{"compound": "intermetallic Ta₅Mo₄(100) slab", "space_group": "I4/mmm", "system": "19.3 Å thick", "method": "r2SCAN", "mean density of states in a window of roughly ±0.2 eV centred on EF [states/eV per atom]": 0.757}
{"compound": "CaSi3", "space_group": "I4/mmm", "system": "Bi substituting for Si (site 2 of 2), 1 in 48", "method": "r2SCAN", "mean density of states in a window of roughly ±0.4 eV centred on EF [states/eV per atom]": 0.309}
{"compound": "Hf3VN4", "space_group": "Pm-3m", "method": "PBEsol", "remark": "not the ground state", "computed energy band gap [eV]": 0.0}
{"compound": "SnGe₄Si₉", "space_group": "R3m", "system": "neutral antisite Si on the Ge sublattice (Si(Ge)) (next to 1 Si and 3 Sn), calculated in a cell of 42 atoms", "method": "GFN1-xTB (tight binding)", "mean density of states in a window of roughly ±0.4 eV centred on EF [states/eV per atom]": 0.115}
{"compound": "A15 V₃Ni", "system": "substitutional Ti on the vanadium site (Ti(V)), substitution level 1/24", "method": "PBEsol", "mean density of states in a window of roughly ±0.4 eV centred on EF [states/eV per atom]": 1.286}
{"compound": "scandium indium aluminum nitride (Sc₄InAl₂N₇)", "space_group": "Cm", "method": "HSE06", "computed largest energy gap near the Fermi level [eV]": 2.063, "computed ε(lowest unoccupied) − ε(highest occupied) [eV]": 2.063}
{"compound": "lanthanum rhodium phosphide (LaRh₂P₂)", "space_group": "P3₂21", "method": "OFR2", "mean density of states in a window of roughly ±0.4 eV centred on EF [states/eV per atom]": 0.572}
{"compound": "BSF", "space_group": "P2₁/m", "system": "neutral B vacancy (V(B)), calculated in a cell of 24 atoms", "method": "DD-r²SCANH", "remark": "doubtful: a hybrid seldom loses a moment, so this one has probably kept a false state from its start", "computed largest energy gap near the Fermi level [eV]": 3.548, "computed ε(lowest unoccupied) − ε(highest occupied) [eV]": 0.000, "total spin magnetic moment of the cell [μB]": 0.000, "largest on-site spin moment [μB]": 0.000}